DFT results

compound, case, functional, E_vac − E_VBM [eV]
MgCdCl4, "sheet, +2% uniaxial strain in its plane, at right angles to a shortest lattice vector", PBEsol, 7.97